Calculated properties

orthorhombic NiY₂La (#62) | DFT (r2SCAN) | site magnetic moment (max.): 0.09 μ_B | μ0M: 0.10 T | magnitude of the spin polarization at the Fermi level: 44 % | energy of the lowest non-ferromagnetic order relative to the ferromagnetic state: 12 meV per magnetic atom
(110) chalcopyrite CdGeP₂ surface (#122) | DFT (r2SCAN) | ionisation energy: 5.59 eV
hexagonal InMgY (#189) | Meep, on r2SCAN | WGP extinction ratio at 193 nm: 9.1 dB | TM transmittance of the wire-grid polarizer at 193 nm: 27 %
orthorhombic Al₂SrS₄ (#66) | r2SCAN+rVV10 | B0: 43 GPa